Calculated properties

transition-state theory on RPBE//r2SCAN+rVV10 run on H/Si(001)-(2×1), H-covered everywhere but the reaction site, reaction AsH3(g) → AsH2* + H* (dissociative adsorption; AsH2 goes to the Si atom and H to the Ge atom) at the two atoms of one dimer (bare Si and bare Ge), A = 2.36 nm² per surface cell (remark: r2SCAN+rVV10 missed its lab check on barriers) finished: common logarithm of the barrier-crossing frequency per free site, in s⁻¹, from the gas at 1 Torr and 400 °C = 0.3, common logarithm of the barrier-crossing frequency per free site, in s⁻¹, from the gas at 1 Torr and 600 °C = 0.8, common logarithm of the barrier-crossing frequency per free site, in s⁻¹, from the gas at 1 Torr and 800 °C = 1.2, common logarithm of the barrier-crossing frequency per free site, in s⁻¹, from the gas at 1 Torr and 1000 °C = 1.5, log₁₀ of the first-order rate constant for reaction from the adsorbed state, in s⁻¹, at 400 °C = 8.7, log₁₀ of the first-order rate constant for reaction from the adsorbed state, in s⁻¹, at 600 °C = 9.6
transition-state theory on RPBE//r2SCAN+rVV10 run on (101) surface of α-cristobalite SiO2 with a single-silanol density of 4.9 nm⁻², etch step (*O)Si(OH)3 + H2O(g) → *OH + Si(OH)4(g) (H2O breaking the last Si-O back bond, with a neighbouring group of the surface as the proton's relay; once the site has reacted with 2 H2O), simulation cell of 1.63 nm² (remark: r2SCAN+rVV10 missed its lab check on barriers) finished: log10 of the elementary-step rate per free surface site in s⁻¹ from the gas at p = 1 Torr and T = 25 °C = -23.2, log10 of the elementary-step rate per free surface site in s⁻¹ from the gas at p = 1 Torr and T = 250 °C = -13.0, log10 of the elementary-step rate per free surface site in s⁻¹ from the gas at p = 1 Torr and T = 600 °C = -7.4, base-10 logarithm of the first-order rate constant in s⁻¹ for reaction of the adsorbed reactant at 25 °C = -16.9, base-10 logarithm of the first-order rate constant in s⁻¹ for reaction of the adsorbed reactant at 250 °C = -4.6, base-10 logarithm of the first-order rate constant in s⁻¹ for reaction of the adsorbed reactant at 600 °C = 1.9
transition-state theory on r2SCAN+rVV10 run on Si(111) with a monolayer of H (one on each outermost Si atom), etch step (*Si)3Si• + CH3Cl(g) → (*Si)3SiCl + CH3(g) (the dangling bond taking Cl from CH3Cl), simulation cell of 1.15 nm² (remark: this method missed its lab check on barriers; semilocal DFT tends to lower or remove radicals' barriers) finished: log10 of the elementary-step rate per free surface site in s⁻¹ from the gas at p = 1 Torr and T = 25 °C = 2.6, log10 of the elementary-step rate per free surface site in s⁻¹ from the gas at p = 1 Torr and T = 250 °C = 3.0, log10 of the elementary-step rate per free surface site in s⁻¹ from the gas at p = 1 Torr and T = 600 °C = 3.5, base-10 logarithm of the first-order rate constant in s⁻¹ for reaction of the adsorbed reactant at 25 °C = 8.9, base-10 logarithm of the first-order rate constant in s⁻¹ for reaction of the adsorbed reactant at 250 °C = 10.4
transition-state theory on HSE06-D3(BJ)//r2SCAN+rVV10 run on mixed-dimer (2×4) reconstruction of clean GaP(001), reaction AsH3(g) → AsH2* + H* (dissociative adsorption; AsH2 goes to the Ga atom and H to the P atom) at the two atoms of one dimer (bare Ga and bare P), A = 2.36 nm² per surface cell (remark: r2SCAN+rVV10 missed its lab check on barriers) finished: common logarithm of the barrier-crossing frequency per free site, in s⁻¹, from the gas at 1 Torr and 400 °C = 1.2, common logarithm of the barrier-crossing frequency per free site, in s⁻¹, from the gas at 1 Torr and 550 °C = 1.6, common logarithm of the barrier-crossing frequency per free site, in s⁻¹, from the gas at 1 Torr and 700 °C = 1.8, log₁₀ of the first-order rate constant for reaction from the adsorbed state, in s⁻¹, at 400 °C = 6.8, log₁₀ of the first-order rate constant for reaction from the adsorbed state, in s⁻¹, at 550 °C = 7.9, log₁₀ of the first-order rate constant for reaction from the adsorbed state, in s⁻¹, at 700 °C = 8.6
transition-state theory on HSE06-D3(BJ)//r2SCAN+rVV10 run on otherwise hydrogen-covered Si0.75Ge0.25(001)-(2×1) surface, epitaxially strained to the Si lattice parameter (−1.0%), reaction SiHCl3(g) → SiHCl2* + Cl* (dissociative adsorption; SiHCl2 goes to the Ge atom and Cl to the Si atom) at the two atoms of one dimer (bare Si and bare Ge), A = 2.36 nm² per surface cell (remark: r2SCAN+rVV10 missed its lab check on barriers; one random arrangement of the alloy) finished: common logarithm of the barrier-crossing frequency per free site, in s⁻¹, from the gas at 1 Torr and 400 °C = 2.7, common logarithm of the barrier-crossing frequency per free site, in s⁻¹, from the gas at 1 Torr and 600 °C = 2.4, common logarithm of the barrier-crossing frequency per free site, in s⁻¹, from the gas at 1 Torr and 800 °C = 2.2, common logarithm of the barrier-crossing frequency per free site, in s⁻¹, from the gas at 1 Torr and 1000 °C = 2.1, log₁₀ of the first-order rate constant for reaction from the adsorbed state, in s⁻¹, at 400 °C = 10.0, log₁₀ of the first-order rate constant for reaction from the adsorbed state, in s⁻¹, at 600 °C = 10.3
transition-state theory on HSE06-D3(BJ)//r2SCAN+rVV10 run on bare germanium (001) wafer surface, 2×1 reconstructed, reaction C2H4(g) → C2H4* (addition to dangling bonds; one C atom bonds to each site) at the two atoms of one dimer (bare Ge and bare Ge), A = 2.56 nm² per surface cell (remark: r2SCAN+rVV10 missed its lab check on barriers) finished: common logarithm of the barrier-crossing frequency per free site, in s⁻¹, from the gas at 1 Torr and 300 °C = 4.2, common logarithm of the barrier-crossing frequency per free site, in s⁻¹, from the gas at 1 Torr and 400 °C = 3.9, common logarithm of the barrier-crossing frequency per free site, in s⁻¹, from the gas at 1 Torr and 500 °C = 3.6, log₁₀ of the first-order rate constant for reaction from the adsorbed state, in s⁻¹, at 300 °C = 9.1, log₁₀ of the first-order rate constant for reaction from the adsorbed state, in s⁻¹, at 400 °C = 9.6, log₁₀ of the first-order rate constant for reaction from the adsorbed state, in s⁻¹, at 500 °C = 9.9
transition-state theory on r2SCAN+rVV10 run on uncovered AlN (10-10) crystal face, etch step CH2F2(g) → CH2 (on 1 N) + 2 F (each on 1 Al) (CH2F2 breaking its C-F bond), simulation cell of 0.93 nm² (remark: not checked against measurements) finished: log10 of the elementary-step rate per free surface site in s⁻¹ from the gas at p = 1 Torr and T = 250 °C = 2.3, log10 of the elementary-step rate per free surface site in s⁻¹ from the gas at p = 1 Torr and T = 600 °C = 2.2, base-10 logarithm of the first-order rate constant in s⁻¹ for reaction of the adsorbed reactant at 25 °C = -2.0, base-10 logarithm of the first-order rate constant in s⁻¹ for reaction of the adsorbed reactant at 250 °C = 4.4, base-10 logarithm of the first-order rate constant in s⁻¹ for reaction of the adsorbed reactant at 600 °C = 7.8
transition-state theory on rev-vdW-DF2//r2SCAN+rVV10 run on 4H-polytype SiC(11-20) otherwise covered by H, reaction SiCl4(g) → SiCl3* + Cl* (dissociative adsorption; SiCl3 goes to the C atom and Cl to the Si atom) at two bonded surface atoms (bare Si and bare C), A = 1.07 nm² per surface cell (remark: r2SCAN+rVV10 missed its lab check on barriers) finished: common logarithm of the barrier-crossing frequency per free site, in s⁻¹, from the gas at 1 Torr and 1100 °C = 1.0, common logarithm of the barrier-crossing frequency per free site, in s⁻¹, from the gas at 1 Torr and 1350 °C = 1.2, common logarithm of the barrier-crossing frequency per free site, in s⁻¹, from the gas at 1 Torr and 1600 °C = 1.3, log₁₀ of the first-order rate constant for reaction from the adsorbed state, in s⁻¹, at 1100 °C = 10.0, log₁₀ of the first-order rate constant for reaction from the adsorbed state, in s⁻¹, at 1350 °C = 10.2
transition-state theory on HSE06-D3(BJ)//r2SCAN+rVV10 run on β-Si3N4(0001) with 6.0 × 10^14 cm⁻² NH2 and 6.0 × 10^14 cm⁻² NH, etch step (*N)2(*NH)Si(NH2) + HI(g) → (*N)2(*NH)SiI + NH3(g) (HI replacing NH2), surface area of 1.50 nm² per cell (remark: r2SCAN+rVV10 missed its lab check on barriers; a higher saddle may lie on the way; the saddle covers only a later part of the step; the saddle may be that of another motion) finished: log10 of the gas-surface reaction rate per open site in s⁻¹ at 1 Torr and 25 °C, gas phase as the initial state = -10.9, log10 of the gas-surface reaction rate per open site in s⁻¹ at 1 Torr and 250 °C, gas phase as the initial state = -4.9, log10 of the gas-surface reaction rate per open site in s⁻¹ at 1 Torr and 600 °C, gas phase as the initial state = -1.6, log₁₀ k at 25 °C (k in s⁻¹, from the initial state) = -20.7, log₁₀ k at 250 °C (k in s⁻¹, from the initial state) = -5.9, log₁₀ k at 600 °C (k in s⁻¹, from the initial state) = 2.1